DFT results

[r2SCAN meta-GGA] AuNi₂Pd₆Sn₃ in C2/m, No. 12: atomic volume = 15.6 Å^3/atom
[TM] Al₂SeSn in I4̄2d, No. 122: conduction-band effective mass = 0.34 m0
[LDA+U] C₂CuF₆O₆S₂ in P1̄, No. 2: magnetic moment = 0.06 μ_B/atom
[r2SCAN-L] B₂OTi₃ in C2/c, No. 15 (remark: doubtful: it includes the strain energy of another functional's geometry): E − E(C2/m ordering) = -16.67 meV/atom
[GGA-PBEsol] 51R-CSi, +1.2% [0001] uniaxial strain: ΔE vs. the undeformed cell = 2.421 meV/atom, uniaxial stress (+ tensile, − compressive) = 6.284 GPa
[GGA-PBEsol] AsNiTa₂ in P2₁/m, No. 11: E_form = -0.45 eV per atom
[DFT-LDA] HfNbO₆Pb₂ in P4/mmm, No. 123 (remark: doubtful: it includes the strain energy of another functional's geometry): E_form = -2.58 eV per atom
[SCAN+rVV10] AlTi₃ in P6₃/mmc, No. 194, shear strain of +5.4% between the [11̄00] and [0001] directions: ΔE vs. the undeformed cell = 9.904 meV/atom, shear stress τ = 3.496 GPa
[rVV10] C₅₀H₄₈N₆S₂ in P1̄, No. 2: conduction-band effective mass = 2.15 m0
[r2SCAN meta-GGA] Ag₄Au in I4/mmm, No. 139: bulk elastic modulus = 113 GPa
[GGA-PBEsol] CaFe₃O₄ in Pm3̄m, No. 221, parallel spins: DOS within ~0.2 eV of EF = 0.693 states/eV per atom, spin polarization near the Fermi level = -99.64 %, largest single-site spin moment (m_max) = 3.431 μB
[GGA-PBEsol] Fe3N in P6322, spins parallel: magnetic moment = 1.43 μ_B/atom; vs lab value: Fe3N (P6322): saturation moment per atom = 1.51 μB (average per Fe atom)
[HSE06 hybrid DFT] PbTl2Se2O8 in R-3m (remark: doubtful: two programs disagree under PBEsol): harmonic average of the effective mass of holes over crystal directions = 2.189 m0
[r2SCAN meta-GGA] Hg4SnS5 in R-3m, on the lattice of Pb4SnS5: DOS within ~0.2 eV of EF = 0.349 states/eV per atom
[LAK] Cd5S4Se in R3m: conduction-band effective mass = 0.17 m0
[GGA-PBEsol] MgO₈P₂Sn in C2/m, No. 12, (010) biaxial strain, ε = +0.5%: ΔE vs. the undeformed cell = 0.085 meV/atom, average of the two in-plane principal stresses (tension taken as positive) = 0.683 GPa
[HSEsol] La₃Mg₄Tb in P4/mmm, No. 123: calculated band gap Eg = 0.00 eV
[PET-OMAD-S (machine-learned potential)] Cs2SrCdSb2 in P-4m2: bulk elastic modulus = 18 GPa
[r2SCAN meta-GGA] CaIrO3 in P6322, at 4 GPa: unit-cell parameter a = 5.401 Å, c lattice constant = 5.170 Å, crystallographic density Dx = 7.126 g/cm³, avg. NN distance rNN = 2.079 Å, shortest Ir–X distance (X in the first shell) = 2.015 Å, maximum distance from Ir to its first-shell neighbors = 2.015 Å
[PET-OMAD-S (machine-learned potential)] Al₂Bi₂Ca in R3̄m, No. 166: E_form = -0.23 eV per atom
[r2SCAN meta-GGA] Pb₄S₃Te in Cmmm, No. 65: E_form = -0.60 eV per atom
[rev-vdW-DF2] Mo₃Te₈W in Imm2, No. 44, -2.4% [100] uniaxial strain: atomic volume = 25.0 Å^3/atom
[GGA-PBEsol] CdLi₂S₂Se₂Si in Cc, No. 9: optical absorption threshold at 10 per micron = 3.115 eV, power reflection coefficient at 589 nm = 20.89 %, real part of the complex refractive index at 589 nm = 2.684, extinction coefficient k at 589 nm = 0.014, real part of the complex refractive index at 193 nm = 2.502, extinction coefficient k at 193 nm = 1.462
[optPBE-vdW] IrNiCuAl in Pmmm: atomic volume = 12.9 Å^3/atom
[WC] PbS₆SnSr₄ in C2/m, No. 12 (remark: doubtful): conduction-band effective mass = 0.23 m0
[GGA-PBEsol] Br₃Cl₂GeIRb₂ in Cm, No. 8, Cm-ordered, unlike-pair fraction 50%: optical absorption threshold at 10 per micron = 4.739 eV, power reflection coefficient at 589 nm = 11.73 %, real part of the complex refractive index at 589 nm = 1.978, extinction coefficient k at 589 nm = 0.308, real part of the complex refractive index at 193 nm = 2.252, extinction coefficient k at 193 nm = 1.044
[OFR2] Au₂La₃ in P4/mbm, No. 127: atomic volume = 28.2 Å^3/atom
[HSE06 hybrid DFT] GaMgZn₂ in Pmma, No. 51, +2% [001] uniaxial strain, lateral dimensions fixed: DOS within ~0.2 eV of EF = 0.279 states/eV per atom, ΔE vs. the undeformed cell = 2.373 meV/atom, uniaxial stress (+ tensile, − compressive) = 2.203 GPa
[rev-vdW-DF2] Ni₃Se₄ in R3̄m, No. 166: DOS within ~0.2 eV of EF = 0.437 states/eV per atom
[GGA-PBEsol] FeTa₄Zn in P4/mmm, No. 123: lowest zone-center optical phonon frequency (negative if imaginary) = 55.56 cm⁻¹
[r2SCAN meta-GGA] As₂SiZr₆ in P6̄2m, No. 189, at the lattice parameters of Zr₆SiSb₂: avg. NN distance rNN = 2.867 Å, average As-site bond length (9 nearest neighbors) = 2.986 Å
[TPSS] As₂Mg₆Mn in P6̄2m, No. 189, +1.5% [0001] uniaxial strain: DOS within ~0.2 eV of EF = 0.546 states/eV per atom, spin polarization near the Fermi level = -56.58 %, largest single-site spin moment (m_max) = 3.596 μB